Computed values

1. Pt4GeSi3 (space group Cmc2_1), ε_biax = +1% in the (001) plane: DFT-r2SCAN density of states within about 0.4 eV of the Fermi energy 0.253 states/eV per atom, strain energy per atom 2.647 meV/atom, ⟨σ_∥⟩ (tension positive) 2.775 GPa
2. NbV2WSi8 (space group Pmmm), at p = 8 GPa: DFT-PBEsol density of states within about 0.4 eV of the Fermi energy 0.330 states/eV per atom
3. MgLi2P (space group Pnma): revPBE density of states within about 0.4 eV of the Fermi energy 0.293 states/eV per atom
4. TaW2Mo (space group C2/c): DFT-PBEsol density of states within about 0.4 eV of the Fermi energy 0.435 states/eV per atom, ΔE relative to the C2/m ordered structure (44% unlike pairs) 0.067 meV/atom
5. CoFe (space group R-3m): DFT-PBEsol density of states within about 0.4 eV of the Fermi energy 1.374 states/eV per atom, max. atomic spin moment m_s 1.497 μ_B; vs experiment: CoFe (Pm-3m): ordered moment = 2.8 μB (for Fe, ordered alloy, approximate, neutron diffraction and magnetization)
6. Mn3FeCo12 (space group P4/mmm): DFT (LDA) density of states within about 0.4 eV of the Fermi energy 1.577 states/eV per atom, DOS spin polarization near E_F 22.88 %, max. atomic spin moment m_s 1.950 μ_B
7. CdCuW2O8 (space group P2): DFT-PBEsol (remark: doubtful) density of states within about 0.4 eV of the Fermi energy 0.325 states/eV per atom
8. VTa2NbS8 (space group Pmmm), -3% equibiaxial strain in (001), other strain components zero: DFT-r2SCAN density of states within about 0.4 eV of the Fermi energy 0.430 states/eV per atom, DOS spin polarization near E_F 20.59 %, max. atomic spin moment m_s 1.414 μ_B
9. CuZnO2 (space group Pmma): DFT (LDA) density of states within about 0.4 eV of the Fermi energy 0.342 states/eV per atom
10. inverse spinel Fe3O4, at p = 8 GPa: DFT-r2SCAN density of states within about 0.4 eV of the Fermi energy 0.390 states/eV per atom, DOS spin polarization near E_F -86.16 %, max. atomic spin moment m_s 3.730 μ_B; vs experiment: Fe3O4 (Fd-3m) at ambient pressure: ordered moment = 3.6 μB (single crystal, for Fe, 298 K, B (octahedral) site, possibly 1.2% Ti, room temperature uncertain)
11. Si3C2Ge (space group P3m1): r2SCAN+rVV10+SOC density of states within about 0.4 eV of the Fermi energy 0.159 states/eV per atom
12. Ta2Mo2Co11Ni (space group Amm2), ε_biax = -2.25% in the (001) plane: DFT-PBEsol density of states within about 0.4 eV of the Fermi energy 0.885 states/eV per atom, DOS spin polarization near E_F -4.79 %, max. atomic spin moment m_s 0.226 μ_B, ⟨σ_∥⟩ (tension positive) -12.52 GPa